Computed values

With DFT-PBE, we obtain for La₄O₄Se₃ [Amm2] a bulk modulus of 75 GPa. Calculations on NaYMgF6 [P3] with DFT-r2SCAN yield a bulk modulus of 89 GPa. Calculations on YBeSi [P63/mmc] with DFT-r2SCAN yield a bulk modulus of 98 GPa. With DFT-r2SCAN, we obtain for scandium nickel borocarbide [I4/mmm] a bulk modulus of 211 GPa. Calculations on Ce₅AsTe₂F₈ [R3m] with r2SCAN+U yield a bulk modulus of 87 GPa. With r2SCAN+rVV10, we obtain for cesium magnesium bromide [P6₃/mmc] a bulk modulus of 18 GPa. With DFT-r2SCAN, we obtain for K2Ba4W2O11 [P1] a bulk modulus of 61 GPa. Calculations on Heusler Pd2MnAl [Fm-3m] with DFT-r2SCAN yield a bulk modulus of 155 GPa. Calculations on MgV2O6 [C2] with DFT-r2SCAN yield a bulk modulus of 8 GPa. Calculations on Na₂BrCl₃ [C2/m] with DFT-r2SCAN yield a bulk modulus of 18 GPa. Calculations on NbU₂ [P6/mmm] with DFT-r2SCAN yield a bulk modulus of 152 GPa. With r2SCAN+rVV10, we obtain for YHTe [P6̄m2] a bulk modulus of 75 GPa. Calculations on SbO₂F [Pnma] with r2SCAN+rVV10 yield a bulk modulus of 60 GPa. With DFT-r2SCAN, we obtain for B2 YIn [Pm-3m] a bulk modulus of 61 GPa. With DFT-r2SCAN, we obtain for HfGaSi [Cmcm] a bulk modulus of 127 GPa. With r2SCAN+rVV10, we obtain for CaHBO₃ [P2₁] a bulk modulus of 76 GPa. With r2SCAN+rVV10, we obtain for Bi₂Au₂CuRb₃ [C2/m] a bulk modulus of 21 GPa. With DFT-r2SCAN, we obtain for Fe₃Se₅S [Pmn2₁] a bulk modulus of 129 GPa. Calculations on Li2AgSn [Fm-3m] with DFT-r2SCAN yield a bulk modulus of 46 GPa. Calculations on Eu₆N₃Br₂F [P3̄m1] with DFT-r2SCAN yield a bulk modulus of 62 GPa. With r2SCAN+rVV10, we obtain for cubic tin(II) telluride a bulk modulus of 47 GPa. Experiment gives SnTe (Fm-3m) a bulk modulus of 42 GPa (NaCl type, mean cation polyhedral modulus, equals crystal's by symmetry). Calculations on Ti₆CSb₂N [Fm3̄m] with DFT-PBE yield a bulk modulus of 148 GPa. With r2SCAN+rVV10, we obtain for TlNaF₄ [I4₁/amd] a bulk modulus of 83 GPa. Calculations on In₅RhLu [P4/mmm] with DFT-r2SCAN yield a bulk modulus of 81 GPa. Calculations on sodium hexafluorophosphate [P3̄1c] with DFT-r2SCAN yield a bulk modulus of 14 GPa. With DFT-r2SCAN, we obtain for Be₂CaN₂ [I4/mcm] a bulk modulus of 121 GPa. Calculations on NiFe₂N [C222₁] with DFT-r2SCAN yield a bulk modulus of 180 GPa. Calculations on BP [Fm-3m] with DFT-PBE yield a bulk modulus of 160 GPa. Experimentally, BP (diamond-like, F-43m) has a bulk modulus of 174 GPa. With r2SCAN+rVV10, we obtain for AlRbGe₂O₆ [Cmcm] a bulk modulus of 79 GPa. Calculations on In₂Co [Fddd] with DFT-PBE yield a bulk modulus of 83 GPa. With DFT-r2SCAN, we obtain for CoYP [I4₁md] (non-spin-polarized) a bulk modulus of 141 GPa. With DFT-r2SCAN, we obtain for Hg₄CsSb₃ [P4/mmm] a bulk modulus of 36 GPa.